First-principles data

[r2SCAN] ZrN (space group Fm-3m), interstitial Br, most stable site, Br takes a site of N and pushes that atom out, Br next to 4 N and 6 Zr, host N displaced off the lattice sites: Br vibrational energy ħω (lowest of three modes, frozen host lattice) = 32 meV, intermediate ħω of the three localized Br modes in a rigid host lattice = 32 meV, vibrational quantum hν of Br in a rigid host (stiffest of three modes) = 34 meV
[r2SCAN] ruthenium aluminide (space group Pm3̄m), Br bound to the Al vacancy, Br adjacent to 8 Ru and 6 Al: Br vibrational energy ħω (lowest of three modes, frozen host lattice) = 21 meV, intermediate ħω of the three localized Br modes in a rigid host lattice = 21 meV, vibrational quantum hν of Br in a rigid host (stiffest of three modes) = 21 meV